| compound | space group | theory | cell volume per atom [A^3/atom] |
|---|---|---|---|
| BaSn2Te3 | P-3m1 | PET-OMat-S (machine-learned potential) | 37 |